Crystal; Symmetry; Case; Functional; Remark; Result
defect complex of Al_In and H near the interface of amorphous Al2O3 on amorphous In3GaZn2O8; -; 2.3 Å into the a-In3GaZn2O8 from interface 1; HSE06; "one site in one model; not checked against measurements"; "binding energy of H relative to a free H atom (positive if bound), charge state +1 before and after binding 5.14 eV; binding energy of H relative to a free H atom (positive if bound), charge state 0 before and after binding 2.10 eV; binding energy with respect to atomic H (positive = exothermic binding) at EF = EV of amorphous In3GaZn2O8 3.99 eV; binding energy Eb referenced to an isolated H atom, positive for a bound state, for the Fermi level at the middle of the amorphous In3GaZn2O8 band gap 4.90 eV; binding energy Eb referenced to an isolated H atom, positive for a bound state, for the Fermi level at the conduction band minimum of amorphous In3GaZn2O8 3.76 eV"
isolated system of one neutral calcium atom and one neutral silver atom; -; lowest-lying state found, unrestricted orbitals; scalar-relativistic r2SCAN; -; "⟨S²⟩ at 0.6 Å 3.75; ⟨S²⟩ at 0.7 Å 0.76; ⟨S²⟩ at 0.8 Å 0.76; ⟨S²⟩ at 0.9 Å 0.76; ⟨S²⟩ at 1 Å 0.76; ⟨S²⟩ at 1.1 Å 0.76"
Al2Sc; Fd-3m; interstitial Al; RPBE; not checked against measurements; effective defect formation energy in the stoichiometric compound at 300 °C 3.58 eV
Cl on O's site in amorphous InGaZnO4; -; at an O site originally bonded to In at 2.06 Å, Zn at 2.16 Å, In at 2.21 Å, In at 2.24 Å; DD-PBE0; "a learned potential made the glass; not checked against measurements; one site in one model; the ion has left its site, so it's more like an interstitial near a neutral vacancy; includes a lasting rearrangement of the glass"; (+/−) defect level below the bottom of the conduction band -0.02 eV
the gas-phase dissociation ScBr2(NH2) → ScBr2 + NH2; -; -; r2SCAN-D4//ωB97X-D3(BJ); not checked against measurements; bond strength (BDE, 0 K) 4.29 eV
SOCl2 adsorbed at the bare (110) facet of NiAl; -; non-dissociative adsorption, θ = 1.08 nm⁻²; r2SCAN+rVV10; at best metastable, as a reacted form is lower in r2SCAN+rVV10; "net charge of the adsorbed species by Bader partitioning -0.15 e; Δφ upon adsorption 0.30 eV"
amorphous multicomponent oxide with In, Ga and Zn cations in a mole ratio of 5:1:6; -; In atom (bonded to 6 O at 2.08 to 2.24 Å), defect-free, melt-quenched sample 3; r2SCAN with semicore states; "such values missed their lab check, which had only other elements; a learned potential made the glass"; ¹¹⁵In quadrupole coupling C_Q (eQV_zz/h) -93 MHz
ScCu2; I4/mmm; (001) top surface, current along [100], single crystal with fully diffuse surfaces; r2SCAN + a Boltzmann size-effect model; "not checked against measurements; its bulk resistivity comes from a calculation that missed its lab check"; "295 K resistivity of a 5 nm-thick film 20.0 μΩ-cm; 295 K resistivity of a 10 nm-thick film 16.3 μΩ-cm; 295 K resistivity of a 20 nm-thick film 14.1 μΩ-cm"